crystal  space group  system  theory  result
Sc2Ge2S5  #164  -  r2SCAN+rVV10  me* 0.40 mₑ
intermetallic PbBi  #123  (1 1 0) slab, 4.9 Å thin film  PBEsol  vacuum work function 3.57 eV
Zn4Te3Se  P-43m  -  Stillinger-Weber (force field)  volume per atom 26.9 Å³/atom
manganese nickel fluoride (MnNiF4)  #65  Bi_Ni, 1 out of 4  PBEsol  unit cell dimension a 6.769 Å; lattice parameter b 6.898 Å; length of lattice vector c 3.287 Å; doped-site bond distance d_avg, averaged over the 6 nearest neighbours 2.284 Å; per-atom volume change ΔV/V0 8.697 %